Calculated properties

HSE06-D3//r²SCAN+rVV10 run on SiCl4 adsorbed on α-quartz SiO2(0001) with 9.7 geminal silanols per nm², coverage 0.70 per nm², intact (remark: the same calculation in r2SCAN+rVV10 missed its lab check) finished: Ead (negative values indicate attraction to the surface) = -0.41 eV